Calculated properties

CCHCHCHC* + O* → CCHCHCC* + OH* on Mo(110)
functional: harmonic transition-state theory on RPBE//rev-vdW-DF2
log10(k_f/s⁻¹) at 200 °C, per site at unit coverages: -5.4
log10(k_f/s⁻¹) at 300 °C, per site at unit coverages: -2.2
log10(k_f/s⁻¹) at 400 °C, per site at unit coverages: 0.1
log10 k_b (s⁻¹ per site, unit coverages) at 300 °C: 4.7

N-for-O substitution in amorphous In-Ga oxide with 2 In to every 1 Ga, charge 0, with N bonded to Ga at 1.93 Å, In at 2.25 Å, In at 2.25 Å, In at 2.28 Å
functional: r²SCAN
remark: a learned potential made the glass
Bader charge q_Bader of that N: -1.24 e

heavily tantalum-doped β-Ga2O3 (C2/m) with dopants occupying 8.33% of the gallium sites (3.2×10²¹ atoms/cm³), dopants: neutral and periodic, site neighbors: 6 O, lattice: undoped r2SCAN, SOC: off
functional: TASK on r2SCAN geometries
remark: not checked against measurements; dopant states pin the Fermi level, so the carrier count is an estimate
mean energy of the second-lowest majority-spin Ta d level in the conduction band (above the valence band edge): 5.57 eV
bottom of the second-lowest majority-spin Ta d level in the conduction band (above the valence band edge): 5.18 eV
top of the second-lowest majority-spin Ta d level in the conduction band (above the valence band edge): 6.06 eV
filling of the second-lowest majority-spin Ta d level in the conduction band: 38 %
share on Ta of the second-lowest majority-spin Ta d level in the conduction band: 73 %

gas-phase dissociation SiCpF3⁻ → SiF3⁻ + Cp
functional: ωB97M-V//ωB97X-D3(BJ)
remark: not checked against measurements; the ion is at best metastable
energy of dissociation at 0 K: 0.66 eV

a Ga dangling bond (backed by three N) near the interface of Si3N4 on the polar faces of Al0.25Ga0.75N, 0.6 Å into the Al0.25Ga0.75N from interface 1, the metal face, (0001), of Al0.25Ga0.75N against Si3N4, total charge 0, reaction: among the atoms of Ga• + HF, a step that breaks Al-H and N-H and forms H-H
functional: r2SCAN+rVV10
remark: one path at one site in one model; a carrier stays in the bands, so the reacting atoms have another charge; not checked against measurements
reaction energy from isolated reactants to isolated products: -0.45 eV

interfacial In in the Cu(111)/N-TaN(0001) coincidence interface (N-terminated TaN, WC structure type), minimum-energy site, areal solute density 1/0.66 nm⁻², commensurate 4:3 surface cells, θ = 30°, ε(TaN) = -0.6%, -0.6%
functional: r²SCAN
remark: an idealized interface, with no sites tried inside the TaN
closest In-Cu separation at the solute atom: 2.59 angstrom
q_Bader of the In solute: 0.43 e
Voronoi volume of the In solute: 12.7 Å³

bare Cu(111), ordered monolayer of the phosphonic acid C12H11O3P (R-PO(OH)2 → RPO3H* + ½ H2, R = biphenyl-4-yl)
functional: rev-vdW-DF2
remark: not checked against measurements; a small difference, which magnifies errors
differential reaction energy per molecule from 3.64 to 4.55 molecules/nm² (negative = favorable): -1.5 eV
differential reaction energy per molecule from 4.55 to 5.21 molecules/nm² (negative = favorable): 3.2 eV

thermal ALD of RhAl on Al/Rh-terminated RhAl(110) from [RhCl(CO)2]2, then Al(CH3CH(CH2)CH3)3, doses: 10 Pa for 2 s then 100 Pa for 10 s, with 5 s purges
functional: a mean-field microkinetic model on rev-vdW-DF2 (worse than guessing on published processes)
remark: this model missed its lab check; growth from the precursor alone may be false; the model has no sink for the precursor's carbon, so any that stays limits growth; self-limited growth, with solid C favoured
net per-cycle Al growth at 100 °C: 1.1 atoms/nm²
net per-cycle Rh growth at 100 °C: 1.1 atoms/nm²
net per-cycle Al growth at 200 °C: 18 atoms/nm²
net per-cycle Rh growth at 200 °C: 18 atoms/nm²

polar orthorhombic (Pca21) Hf0.5Zr0.5O2 with Ti on 6.25% of the cation sites, (111) film at +2% biaxial strain, one quasi-random Hf15Zr15Ti2O64 cell, single domain, axis 1 the long one and 3 along the polarization as counted from fluorite
functional: r²SCAN
remark: not checked against measurements
piezoelectric tensor element e33: -2.07 C m⁻²
piezoelectric tensor element e31: -4.22 C m⁻²
piezoelectric tensor element e32: -2.42 C m⁻²
piezoelectric tensor element e15: -0.81 C m⁻²
piezoelectric tensor element e24: 0.58 C m⁻²

clean Co(0001) surface, reaction MoO2Cl2 → MoOCl2* + O* at a full inhibitor layer of acetylacetone (enol) (bound by Hacac → C5H7O2* + ½ H2; 2.7 per nm²), cell footprint 1.47 nm², gas pressure set to 10 Pa
functional: transition-state theory on rev-vdW-DF2//r2SCAN+rVV10
remark: not checked against measurements; from a constrained structure, not a true saddle; the adsorbed precursor is ionized, so this holds only at about one per cell; the inhibitors move aside, over an unknown barrier; the top may be a constrained point on the way into the layer; with estimated vibrations
E_a(from adsorbed state, 400 °C) in the Arrhenius rate law: 0.94 eV
log10[k(400 °C)/s⁻¹] for the adsorbed precursor state reacting: 5.8
log10 of the forward turnover frequency in s⁻¹ at 400 °C, neglecting the reverse reaction: -4.3

amorphous phase of In-Ga-Zn-O with 5:1:3 cation stoichiometry, O atom (of a hydroxyl; neighbours In at 2.09 Å (which has 6 O), In at 2.15 Å (6 O); H at 1.002 Å; 1.0 Å from the defect) at interstitial H (charge +1; as a hydroxyl; nearest metals In at 2.5 Å, In at 2.5 Å, In at 3.0 Å, In at 3.0 Å and In at 3.0 Å), 1 eV smearing, energy calibration from the experimental ZnO peak position
functional: r2SCAN with a full core hole
remark: not checked against measurements; a learned potential made the glass
cross section at the 1st of 3 maxima in the O K-edge NEXAFS spectrum: 0.66 Mb
O K-edge XAS intensity at the top of peak 2 of 3 (as a cross section): 1.06 Mb
O K-edge NEXAFS cross section at the 3rd of 3 maxima: 1.24 Mb

titanium monoaluminide (P4/mmm, No. 123), bound C–vacancy pair, with the vacancy on the Al site,, C with 4 Ti and 1 Al neighbors, including vacancy formation, C and Al chemical potentials from diamond and pure Al
functional: r²SCAN
remark: not checked against measurements; run without spin, though r2SCAN would give the crystal moments
E_sol (no ZPE): 2.08 eV

appearance of Cl⁺ from gaseous TiF3Cl under electron impact (co-products: TiF3 + 2 e⁻)
functional: PBE0-D3(BJ)//ωB97X-D3(BJ)
remark: not checked against measurements
thermochemical reaction threshold ΔE(0 K): 16.99 eV

gas-phase reaction Ir(acac)(cod) → Ir(cyclo[CH2CH2CHCHCH2CHCHCH])(acac) + H, acac: acetylacetonate, cod: 1,5-cyclooctadiene
functional: ωB97M-V//PBE0-D3(BJ)
remark: not checked against measurements
enthalpy of reaction at 298 K: 380.5 kJ mol⁻¹

bare a-InGaZnO4, C atom (bonded to 3 H and Al, and to In of the surface) of intact adsorbed AlMe3, adsorbate coverage of 0.86 per nm²
functional: HSE06 ΔSCF on r2SCAN+rVV10 geometries
remark: its lab check passed, but had no case like this; one small patch, and a learned potential made the glass; at best metastable, as a reacted form is lower
E_B(C 1s) (adsorbate-free surface E_vac = 0, calibrated to one experimental line): 289.63 eV

zinc-blende-type ZnO alloyed with Li and In at cation fractions of 8.33% and 8.33%, respectively, stress-free, Zn40Li4In4O48 SQS supercell, one configuration
functional: DFT-LDA
remark: the same calculation in HSE06 missed its lab check
calculated E_gap (counting any defect levels): 0.55 eV

second transition state in the aqueous cleavage of the Si-N bond of SiF-NH at a corner of the cage Si4(NH)6, whose other corners bear H (a cluster model of silicon nitride) by HF with H3O⁺, 3 further explicit waters, etchant at 1 mol/L, its parts already together, associative path; at this point: Si-N breaks
functional: ωB97M-V/SMD//B3LYP-D4
Si-N WBO (bond to leaving group): 0.23
IAO net charge q(Si) of the central atom: 1.91 e
leaving N atom charge (IAO): -0.98 e

m-Hf0.25Zr0.75O2 (space group P21/c) with uncompensated oxygen vacancies at 3.12% of oxygen sites, stress-free, Zr24Hf8O62 SQS supercell, one configuration
functional: DFT-LDA
remark: not checked against measurements
calculated E_gap (counting any defect levels): 0.61 eV

quartz (silicon dioxide) (P3221, No. 154), F in an interstitial position
functional: r2SCAN with HSE06 band edges
remark: a lower state may be missing; the host's gap may be too narrow; the carriers probably lie mostly on the host's atoms
(-1/0) CTL above the VBM: 2.16 eV
(-1/0) CTL below the CBM: 5.63 eV

gas-phase release of a singly charged fluorine cation from MoF6⁺ to form MoF5
functional: ωB97M-V//ωB97X-D3(BJ)
remark: not checked against measurements
energy of dissociation at 0 K: 7.45 eV

SiH3 overlayer on Ti5Si3(0001) with both Si and Ti exposed, supercell area of 1.44 nm²
functional: r2SCAN+rVV10//rev-vdW-DF2
remark: not checked against measurements; run without spin, with rev-vdW-DF2's change with spin added; the program warned about an electronic state
mean reaction energy per adsorbate for forming the adlayer from SiH4(g) and H2(g), at 0.7 nm⁻²: -2.20 eV
mean reaction energy per adsorbate for forming the adlayer from SiH4(g) and H2(g), at 2.8 nm⁻²: -1.84 eV
mean reaction energy per adsorbate for forming the adlayer from SiH4(g) and H2(g), at 3.5 nm⁻²: -1.60 eV
mean reaction energy per adsorbate for forming the adlayer from SiH4(g) and H2(g), at 6.3 nm⁻²: -1.08 eV

perovskite (SrTiO3)_8 cell with Ti occupying 1 of the Sr positions and 1 more left vacant, lowest-energy ordering sampled, stress-free Pm structure, pseudocubic axes labeled so that a ≤ b ≤ c
functional: DFT-LDA
remark: not checked against measurements; functionals give different space groups; omits the quantum motion that keeps real SrTiO3 non-polar; includes local shifts around the defects
mean Ti polar displacement ⟨u_a⟩: 0.000 angstrom
mean polar off-centring of titanium along the b axis: 0.073 angstrom
c component of the average Ti polar displacement: 0.267 angstrom

aluminum incorporated on the nickel sublattice at the Σ5 (210) symmetric tilt grain boundary about [001] in CsCl-type NiAl, with 2.73 solute atoms per square nanometre
functional: r²SCAN
nearest-neighbor Al-Ni distance (shortest): 2.39 angstrom
minimum Al-Al internuclear distance: 2.59 angstrom
expansion normal to the boundary relative to the clean boundary: 0.14 angstrom

HfZrO4 (Cmmm), P on O's site, on the 4g site with 1 Hf + 2 Zr neighbours at a mean 2.10 Å
functional: G0W0 from r2SCAN + r2SCAN relaxation energies
remark: the host's gap may be too narrow; not converged with the cell's size; not checked against measurements
(-1/+3) CTL above the VBM: 3.34 eV

beta-gallia, Ni dopant on a Ga site, on Ga bonded to 6 O at 2.00 Å on average, magnetization 1 μB per cell at charge 0 and 2 μB per cell at charge -1
functional: HISS
remark: a lower electronic state was found; the host also self-traps holes; such values missed their lab check
vertical PL energy, valence band hole captured by the defect at q = -1: 0.80 eV
vertical optical transition energy for hole ionization at q = 0: 3.40 eV

substitutional Al on an Ga site with added F near the amorphous Al2O3/amorphous InGaZnO4 interface, 0.4 Å deep in a-InGaZnO4, measured from interface 1
functional: HSE
remark: one site in one model; includes a wider rearrangement of the stack; not checked against measurements
reaction energy for defect passivation using F2 molecules as source or sink of atoms, Fermi level at the middle of the amorphous InGaZnO4 band gap (exothermic negative): -2.72 eV
passivation reaction energy with HF as source and 1/2 H2 as by-product, E_F at mid-gap of amorphous InGaZnO4 (negative if exothermic): 0.19 eV

Si(110), with one H on each top Si atom, etch step (*Si)(*SiH)2SiH + NH3(g) → (*SiH)2SiH(NH2) + *SiH (NH3 breaking the Si-Si back bond), 1.25 nm² cell
functional: HSE06-D3(BJ)//r2SCAN+rVV10
remark: its k-points omit Γ, so the gap may be too wide
calculated pre-reaction bandgap of the thin slab with surface states: 2.51 eV
slab HOMO energy vs. vacuum before the reaction step: -5.54 eV
E_LUMO − E_vac of the slab before reaction: -3.03 eV
calculated E_gap (thin slab, incl. surface states, products adsorbed): 2.56 eV

pristine (010) facet of Pnma NiSi (smallest lattice constant b), Cl atom (in Cl3Si; bonded to Si, and to Ni of the surface) of reacted SiCl4 (split into Cl3Si (on Ni and Si) and Cl (on Si)), adsorbate coverage of 0.89 per nm²
functional: r2SCAN+rVV10
remark: the thin slab distorts; the surface is metastable, as it has a lower form; other products may be lower
Cl–Si bond length: 2.12 angstrom
adsorbate–substrate bond distance d(Cl–Ni): 2.53 angstrom
height relative to the topmost heavy atom of the surface before adsorption: 2.3 angstrom

argutite (germanium oxide), Y dopant on a Ge site, -1 charge state, excluding phonon scattering by free carriers, isotropic average
functional: r2SCAN + T-matrix and Boltzmann transport
remark: this method missed its lab check on dopants that give free carriers; the defect's scattering is probably a little low; rough, as an atom is too loosely held to be harmonic
κ_L at 300 K with 1 × 10¹⁷ defects/cm³: 53.5 W/m-K
phononic thermal conductivity at 300 K with 1 × 10¹⁸ defects per cubic centimeter: 53.3 W/m-K
lattice thermal conductivity (LTC) with 1 × 10^19 defects/cm^3 at T = 300 K: 51.3 W/m-K
lattice thermal conductivity at 300 K for a defect concentration of 1 × 10²⁰ cm⁻³: 40.3 W/m-K
κ_L at 300 K with 1 × 10²¹ defects/cm³: 18.7 W/m-K

interstitial O2 in a-InGaZnO with In:Ga:Zn = 2:3:1, at the edge of a void, where it stays an S = 1 O2 molecule at net charge 0, neither O attached to a metal, electron chemical potential at the CBM, O2 gas reservoir
functional: DD-PBE0
remark: a learned potential made the glass; not checked against measurements, and a related check on crystals missed; without dispersion; one site in one model; includes a lasting rearrangement of the glass
energy required to form the defect in charge state -2: -1.37 eV

gas-phase reaction InMe2(dmp) + H2O → InMe(OH)(dmp) + CH4, dmp: 3-dimethylaminopropyl
functional: r2SCAN-D4//PBE0-D3(BJ)
remark: not checked against measurements; the barrier from the reactants' complex may be much higher
single-step enthalpy of the transition state relative to separated reactants at 298 K: 44.4 kJ mol⁻¹

hydroxylated ZrO2(-111) in the monoclinic phase, with 4.5 bridging OH/nm², reaction MoO2Br2 → MoO2Br* + Br*, surface cell area 1.33 nm²
functional: ωB97M-V//r2SCAN+rVV10
remark: not checked against measurements
energy change of reaction from isolated reactants to adsorbed products: -2.69 eV